Simulation summary

Within r2SCAN with half a core hole, an O atom (neighbours Ga at 1.80 Å (which has 4 O), Ga at 1.84 Å (5 O), Zn at 2.01 Å (4 O)) in amorphous Ga-Zn mixed oxide with a molar Ga-to-Zn ratio of 1:2 (pristine, quenched model 4, 1 eV broadening, energies calibrated against the measured ZnO peak) (remark: not checked against measurements; a learned potential made the glass) is found to have a peak cross-section of the O K-edge absorption (1st of 5 peaks) of 1.00 Mb, a peak cross-section of the O K-edge absorption (2nd of 5 peaks) of 1.02 Mb, a peak cross-section of the O K-edge absorption (3rd of 5 peaks) of 1.08 Mb, a peak cross-section of the O K-edge absorption (4th of 5 peaks) of 0.68 Mb and a peak cross-section of the O K-edge absorption (5th of 5 peaks) of 0.66 Mb.